Simulation summary

Cl$_{4}$Rb$_{2}$S (space group I4/mmm); r²SCAN+rVV10; modulus of rigidity (G): 9 GPa; E: 21 GPa